Simulation summary

HSE06 predicts that the (010) surface of La3LuO6 (Cm) (3.8 Å film) has a valence band maximum below the vacuum level of 5.0 eV.

PBEsol predicts that a neutral vacant Hf site (site 1 of 2) in tetragonal ordered HfGe0.5Si0.5O4 (I-4) (24 atoms per supercell, pure elements as reference) (remark: doubtful: it includes the strain energy of another functional's geometry) has a defect formation energy of 16.8 eV.

r2SCAN gives orthorhombic In3P2Sb (Imm2) a volume of 29 Å3/atom.

MACE-MPA-0 (machine-learned potential) gives a neutral H interstitial in PdTaNbS6 (Cm) (27-atom cell, from the pure elements) (remark: doubtful: it includes the strain energy of another functional's geometry) a defect formation energy of -0.3 eV.

PBE+D3(BJ) gives monoclinic ReMoS4 (Cm) a volume of 17 Å3/atom.

MEAM (force field) predicts that the rhombohedral PdCo(10-10) surface (R-3m) (5.4 Å thick film) has a surface formation energy of 2.0 J/m².

revTPSS predicts that Ni substituting for Ru in RuB2 (Pmmn) (1 in 8) (remark: doubtful: it includes the strain energy of another functional's geometry) has a substitution energy E_sub of 1.5 eV.

vdW-DF-cx gives a neutral Cu interstitial defect in tetragonal ordered InAs0.5P0.5 (P-4m2) (supercell of 32 atoms) a theoretical HOMO-LUMO energy gap ΔE_HL of 0.000 eV.

PBEsol predicts that the hexagonal AuYGe(11-20) surface (P63mc) (4.4 Å thick film) has an average nearest-neighbor distance of 2.743 Å, a z_max − z_min of the slab's atomic positions of 2.526 Å and a shortest nearest-neighbor distance of 2.667 Å.

r2SCAN gives a neutral vacant C site in rocksalt niobium carbide (Fm-3m) (supercell of 54 atoms) an average outward relaxation of the first-neighbor shell around the defect of 0.092 Å and a displacement d_max of the most displaced host atom of 0.092 Å.

PBEsol predicts that Cd at the Al position (site 2 of 2) in trigonal ordered In0.5Al0.5N (P3m1) (1 in every 8 substituted) has a lattice constant a of 3.348 Å, a lattice parameter c of 10.88 Å, an average distance from the impurity site to the 4 nearest atoms of 2.211 Å and a volume change per atom of 2.239 %.

PBEsol predicts that Si at the P position (site 5 of 5) in orthorhombic LiP5 (Pna21) (1 in every 20 substituted) has a net μ_spin per cell of 0.971 μB and a maximum site-projected spin moment of 0.166 μB.